{"compound": "Ca₂Pt₄Ga₃Ge", "space_group": "P-4m2", "method": "r2SCAN", "CIE L*": 85, "color coordinate a*": -2, "color parameter b*": 9, "chroma C*": 9}
{"compound": "MgHfZr₂C", "space_group": "P4/mmm", "method": "r2SCAN", "wavelength of the dip in reflectivity [nm]": 580, "reflectance at the local minimum of the reflection spectrum [%]": 45}